{"formula": "In3As2P", "sg": "No. 36", "case": "wavelength: 850, thickness: 1500, diameter: 30, bias: 3, gap: HSE06, bands: hse06", "xc": "a photodiode's simulation (drift-diffusion, with HSE06's gap and carriers and r2SCAN+rVV10's spectrum)", "photodetector bandwidth [GHz]": 35.02, "quantum efficiency at a wavelength of 850 nm [%]": 100, "efficiency-bandwidth product [GHz]": 34.91, "saturation photocurrent density [A/cm²]": 4287.6}